r²SCAN predicts that BaGa2Mg2Pd2 (space group R-3m) has an orbital-resolved DOS at E_F for Ba 5d (eV⁻¹ per Ba atom) of 0.75, an orbital-resolved DOS at E_F for Pd 4d (eV⁻¹ per Pd atom) of 0.29, an orbital-resolved DOS at E_F for Ga 4s (eV⁻¹ per Ga atom) of 0.046 and an orbital-resolved DOS at E_F for Ga 4p (eV⁻¹ per Ga atom) of 0.94.
r²SCAN predicts that BaRu4Si4 (space group P42/n) has an orbital-resolved DOS at E_F for Ba 5d (eV⁻¹ per Ba atom) of 0.22, an orbital-resolved DOS at E_F for Ru 4d (eV⁻¹ per Ru atom) of 0.80 and an orbital-resolved DOS at E_F for Si 3p (eV⁻¹ per Si atom) of 0.13.
r²SCAN predicts that Al3Au4Ca2Sn (space group P-4m2) has an orbital-resolved DOS at E_F for Ca 3d (eV⁻¹ per Ca atom) of 0.40, an orbital-resolved DOS at E_F for Au 5d (eV⁻¹ per Au atom) of 0.093, an orbital-resolved DOS at E_F for Al 3p (eV⁻¹ per Al atom) of 0.51, an orbital-resolved DOS at E_F for Sn 5s (eV⁻¹ per Sn atom) of 0.038 and an orbital-resolved DOS at E_F for Sn 5p (eV⁻¹ per Sn atom) of 0.29.
r²SCAN predicts that Ag3AlSr3 (space group C2/m) has an orbital-resolved DOS at E_F for Sr 4d (eV⁻¹ per Sr atom) of 0.68, an orbital-resolved DOS at E_F for Ag 4d (eV⁻¹ per Ag atom) of 0.040 and an orbital-resolved DOS at E_F for Al 3p (eV⁻¹ per Al atom) of 0.97.
r²SCAN predicts that CrGeTi (space group P-62m) has an orbital-resolved DOS at E_F for Ti 3d (eV⁻¹ per Ti atom) of 0.54, an orbital-resolved DOS at E_F for Cr 3d (eV⁻¹ per Cr atom) of 0.53, an orbital-resolved DOS at E_F for Ge 4s (eV⁻¹ per Ge atom) of 0.014 and an orbital-resolved DOS at E_F for Ge 4p (eV⁻¹ per Ge atom) of 0.12.
r²SCAN gives HfIr6Ru (space group P4/mmm) an orbital-resolved DOS at E_F for Hf 5d (eV⁻¹ per Hf atom) of 0.32, an orbital-resolved DOS at E_F for Ru 4d (eV⁻¹ per Ru atom) of 1.65 and an orbital-resolved DOS at E_F for Ir 5d (eV⁻¹ per Ir atom) of 0.62.
r²SCAN gives InLa2Pd3Zn4 (space group P-4m2) an orbital-resolved DOS at E_F for La 5d (eV⁻¹ per La atom) of 1.04, an orbital-resolved DOS at E_F for La 4f (eV⁻¹ per La atom) of 0.12, an orbital-resolved DOS at E_F for Pd 4d (eV⁻¹ per Pd atom) of 0.17, an orbital-resolved DOS at E_F for Zn 3d (eV⁻¹ per Zn atom) of 0.009, an orbital-resolved DOS at E_F for In 5s (eV⁻¹ per In atom) of 0.089 and an orbital-resolved DOS at E_F for In 5p (eV⁻¹ per In atom) of 0.78.
r²SCAN predicts that Hf3Zr3CoAl2 (space group P-62m) has an orbital-resolved DOS at E_F for Hf 5d (eV⁻¹ per Hf atom) of 1.01, an orbital-resolved DOS at E_F for Zr 4d (eV⁻¹ per Zr atom) of 1.41, an orbital-resolved DOS at E_F for Co 3d (eV⁻¹ per Co atom) of 0.69 and an orbital-resolved DOS at E_F for Al 3p (eV⁻¹ per Al atom) of 0.41.
r²SCAN gives C3Ga3Hf2Ta4 (space group C2/c) an orbital-resolved DOS at E_F for Hf 5d (eV⁻¹ per Hf atom) of 0.32, an orbital-resolved DOS at E_F for Ta 5d (eV⁻¹ per Ta atom) of 0.44, an orbital-resolved DOS at E_F for Ga 4s (eV⁻¹ per Ga atom) of 0.010, an orbital-resolved DOS at E_F for Ga 4p (eV⁻¹ per Ga atom) of 0.13 and an orbital-resolved DOS at E_F for C 2p (eV⁻¹ per C atom) of 0.055.
r²SCAN predicts that Au3Ba2GaGe4 (space group P-4m2) has an orbital-resolved DOS at E_F for Ba 5d (eV⁻¹ per Ba atom) of 0.36, an orbital-resolved DOS at E_F for Au 5d (eV⁻¹ per Au atom) of 0.13, an orbital-resolved DOS at E_F for Ga 4s (eV⁻¹ per Ga atom) of 0.072, an orbital-resolved DOS at E_F for Ga 4p (eV⁻¹ per Ga atom) of 0.16, an orbital-resolved DOS at E_F for Ge 4s (eV⁻¹ per Ge atom) of 0.043 and an orbital-resolved DOS at E_F for Ge 4p (eV⁻¹ per Ge atom) of 0.52.
r²SCAN gives PtCuZnAl (space group F-43m) an orbital-resolved DOS at E_F for Pt 5d (eV⁻¹ per Pt atom) of 0.21, an orbital-resolved DOS at E_F for Cu 3d (eV⁻¹ per Cu atom) of 0.081, an orbital-resolved DOS at E_F for Zn 3d (eV⁻¹ per Zn atom) of 0.010 and an orbital-resolved DOS at E_F for Al 3p (eV⁻¹ per Al atom) of 0.37.
r²SCAN predicts that Ba2RhIr3Sn4 (space group P-4m2) has an orbital-resolved DOS at E_F for Ba 5d (eV⁻¹ per Ba atom) of 0.52, an orbital-resolved DOS at E_F for Rh 4d (eV⁻¹ per Rh atom) of 0.70, an orbital-resolved DOS at E_F for Ir 5d (eV⁻¹ per Ir atom) of 0.65, an orbital-resolved DOS at E_F for Sn 5s (eV⁻¹ per Sn atom) of 0.054 and an orbital-resolved DOS at E_F for Sn 5p (eV⁻¹ per Sn atom) of 0.52.
r²SCAN gives Au4Mg3 (space group I4/mmm) an orbital-resolved DOS at E_F for Au 5d (eV⁻¹ per Au atom) of 0.047.
r²SCAN gives Ce2Rh3Si5 (space group Ibam) an orbital-resolved DOS at E_F for Ce 5d (eV⁻¹ per Ce atom) of 0.33, an orbital-resolved DOS at E_F for Ce 4f (eV⁻¹ per Ce atom) of 1.62, an orbital-resolved DOS at E_F for Rh 4d (eV⁻¹ per Rh atom) of 0.36 and an orbital-resolved DOS at E_F for Si 3p (eV⁻¹ per Si atom) of 0.20.
r²SCAN predicts that MgSr3Zn8 (space group R3m) has an orbital-resolved DOS at E_F for Sr 4d (eV⁻¹ per Sr atom) of 0.82 and an orbital-resolved DOS at E_F for Zn 3d (eV⁻¹ per Zn atom) of 0.007.
r²SCAN predicts that La2ThRe2N6 (space group I4/mmm) has an orbital-resolved DOS at E_F for La 5d (eV⁻¹ per La atom) of 0.082, an orbital-resolved DOS at E_F for La 4f (eV⁻¹ per La atom) of 0.031, an orbital-resolved DOS at E_F for Th 6d (eV⁻¹ per Th atom) of 0.075, an orbital-resolved DOS at E_F for Th 5f (eV⁻¹ per Th atom) of 0.19, an orbital-resolved DOS at E_F for Re 5d (eV⁻¹ per Re atom) of 0.68 and an orbital-resolved DOS at E_F for N 2p (eV⁻¹ per N atom) of 0.11.